DFT results

## hcp Rh
r2SCAN results
remark: without LO-TO splitting
highest phonon wavenumber at q = 0 (without LO–TO splitting): 244 cm-1

## BaCaSn2O6 (space group P4/mmm)
r2SCAN results
formation energy: -2.40 eV per atom

## Hf3Pd (space group P63/mmc), external pressure of 5 GPa
PET-MAD-S 1.6 (machine-learned potential) results
average volume per atom: 18.9 Å^3/atom

## KBe2BO3F2 (space group R32), external pressure of 5 GPa
PBEsol results
orientationally averaged effective hole mass (harmonic average): 2.930 m_0

## SrSc2PbO6 (space group P4/mmm), external pressure of 3 GPa
PBEsol results
density of states within about 0.2 eV of the Fermi energy: 0.971 states/eV per atom

## In3PAsBi (space group Imm2)
TPSS results
remark: doubtful: it includes the strain energy of another functional's geometry
formation energy: -0.05 eV per atom

## Cd3Cu4O7 (space group Imm2)
r2SCAN results
density of states within about 0.4 eV of the Fermi energy: 0.189 states/eV per atom
near-E_F spin polarization: -19.38 %
maximum site-projected spin moment: 0.553 Bohr magnetons

## Nb3MoO8 (space group Cmmm), biaxial ε_∥ = -1%, (100) plane
r2SCAN results
average volume per atom: 11.6 Å^3/atom